Compound; Space group; System; Method; Mean distance to the nearest neighbour [Å]; Distance between the film's outermost nuclei [Å]; Shortest distance between two atoms [Å]
NbV2Si6; C222; (0 0 1) face, 6.4 Å thick; GGA-PBE; 2.521; 4.486; 2.446
InGaAsSb; P3m1; (11-20) face, 8.7 Å thick; GGA-PBE; 2.596; 7.685; 2.478